DFT results

Calculations on the point defect Ga_{Al} (next to 1 As and 3 P) in orthorhombic Al3P2As in Imm2 (sublattice concentration 1/15) with HSE06@PBE yield a calculated maximum bandgap in the neighbourhood of the Fermi energy of 2.111 eV and a calculated highest occupied to lowest unoccupied eigenvalue gap of 2.111 eV.
Calculations on the point defect Ge_{B} (site 4 of 4) in monoclinic B6P5N in Cm (sublattice concentration 1/24) with GFN1-xTB (tight binding) (remark: doubtful) yield a calculated maximum bandgap in the neighbourhood of the Fermi energy of 1.764 eV.
Calculations on a neutral Zr-on-Si antisite in HfZrSi2O8 in C2/m (36-atom cell) with HSE06@PBE yield a calculated maximum bandgap in the neighbourhood of the Fermi energy of 4.799 eV and a calculated highest occupied to lowest unoccupied eigenvalue gap of 4.799 eV.
With PW91, we obtain for the neutral point defect Se_{S} in rhombohedral Mg2SSe in R-3m (supercell size: 28 atoms) a calculated maximum bandgap in the neighbourhood of the Fermi energy of 2.048 eV and a calculated highest occupied to lowest unoccupied eigenvalue gap of 2.048 eV.
Calculations on trigonal WMoSe2Te2 in P3m1 with PBE yield a calculated maximum bandgap in the neighbourhood of the Fermi energy of 0.641 eV and a calculated highest occupied to lowest unoccupied eigenvalue gap of 0.641 eV.
With HSE06, we obtain for the point defect Al_{Si} (site 1 of 5) in monoclinic GeSi5N8 in Pm (20% Al-doped) a calculated maximum bandgap in the neighbourhood of the Fermi energy of 4.425 eV and a calculated highest occupied to lowest unoccupied eigenvalue gap of 0.000 eV.
With HSE06, we obtain for the point defect Si_{Bi} in a sheet of BiTeI (25% Si-doped, at an in-plane biaxial strain of +0.75%) (remark: doubtful) a calculated maximum bandgap in the neighbourhood of the Fermi energy of 0.823 eV.
With PBE, we obtain for the neutral point defect O_{i} in rhombohedral Zn2SnGeO6 in R3 (supercell size: 40 atoms) a calculated maximum bandgap in the neighbourhood of the Fermi energy of 0.915 eV and a calculated highest occupied to lowest unoccupied eigenvalue gap of 0.915 eV.